Computed values

AlN (wurtzite), Mg content 8.33% and Si content 8.33% of cation sites (zero external stress, random alloy modelled by one Al₄₀Mg₄Si₄N₄₈ SQS) was studied in r²SCAN+rVV10, where its effective coordination number of aluminum equals 3.9, its mean bond length at Al sites equals 1.885 angstrom, its effective coordination number of magnesium equals 4.0, its mean bond length at Mg sites equals 2.024 angstrom, its effective coordination number of silicon equals 3.9 and its mean bond length at Si sites equals 1.780 angstrom. Within r²SCAN+rVV10, wurtzite Al₀.₆₇Sc₀.₃₃N with substitutional Si (2.08% of cations) and substitutional C (2.08% of anions) (zero external stress, random alloy modelled by one Al₃₁Sc₁₆SiCN₄₇ SQS) is found to have an effective coordination number of aluminum of 4.0, a mean bond length at Al sites of 1.907 angstrom, an effective coordination number of scandium of 4.0, a mean bond length at Sc sites of 2.079 angstrom, an effective coordination number of silicon of 4.0 and a mean bond length at Si sites of 1.798 angstrom.